[HSE06] monoclinic RhSbSe₄ (space group #12): calculated monolayer band gap = 1.23 eV
[r²SCAN+rVV10] Sb2SeS2 (space group R-3m): calculated monolayer band gap = 0.96 eV, calculated lowest single-layer direct bandgap = 1.28 eV, calculated monolayer band gap with spin-orbit coupling = 0.85 eV
[HSE06] rhombohedral In₂ZrI₆ (space group #148): calculated monolayer band gap = 1.99 eV
[HSE06] orthorhombic ZnMoTeO₆ (space group #18): calculated monolayer band gap = 4.25 eV